Simulation summary

Crystal	Space group	Theory	Remark	Formation energy per atom [eV/atom]	experimental value
trigonal Zr3Br2Cl4	#156	DFT-LDA	doubtful: it includes the strain energy of another functional's geometry	-2.02	-
AlSb	Cm	r2SCAN meta-GGA	-	0.15	AlSb (zincblende, F-43m): formation enthalpy -50.2 kJ/mol (300 K)
Mg3Pt2Al4	C2/m	TPSS	doubtful: it includes the strain energy of another functional's geometry	-0.53	-
GaAl4PAs4	R3m	r2SCAN meta-GGA	-	-0.61	-
monoclinic PbScAuSe3	#11	MS1	doubtful: it includes the strain energy of another functional's geometry	-0.86	-
tetragonal Sc2FeCo	#123	SCAN	doubtful: it includes the strain energy of another functional's geometry	-0.11	-
MnRu4Si3	I4/mmm	MACE-MPA-0 (machine-learned potential)	-	-0.59	-
rhombohedral LaTlSe2	#166	r2SCAN meta-GGA	-	-1.68	-
cubic Fe6PtNi	#225	DFT (PBEsol)	-	0.02	-
trigonal InGaSb2	#156	DFT (PBEsol)	-	-0.07	-
orthorhombic Cs2PtBi2	#63	DFT (PBEsol)	-	-0.36	-
monoclinic YScC3N6	#8	PET-OMAD-S (machine-learned potential)	-	-0.81	-
monoclinic FeCoPt4	#11	HSE06 hybrid DFT	doubtful: it includes the strain energy of another functional's geometry	-0.39	-
monoclinic Cd2Al3GaTe8	#5	DFT-LDA	doubtful: it includes the strain energy of another functional's geometry	-0.36	-
KLi3H4Se4	P2	DFT-LDA	doubtful: it includes the strain energy of another functional's geometry	-0.63	-
hexagonal CaMgOS	#186	RPA@r2SCAN	doubtful: it includes the strain energy of another functional's geometry	-2.55	-
hexagonal TiRuAs	#189	DFT-LDA	doubtful: it includes the strain energy of another functional's geometry	-0.74	-
tetragonal Pt2Cu3	#139	PET-MAD-S 1.6 (machine-learned potential)	-	-0.14	-
orthorhombic LaZn2GaAl	#44	DFT (PBEsol)	-	-0.48	-
hexagonal HfTe2 (hafnium ditelluride)	#186	RPA@r2SCAN	-	-0.92	-
CaCuBi	P4/nmm	WC	-	-0.51	-
orthorhombic In2Al2SbAs3	#65	DFT (PBEsol)	-	-0.05	-
monoclinic Cd2SnSe3S	#8	HSE06 hybrid DFT	-	-0.59	-
cubic Sc6In2N	#225	DFT-LDA	doubtful: it includes the strain energy of another functional's geometry	-0.87	-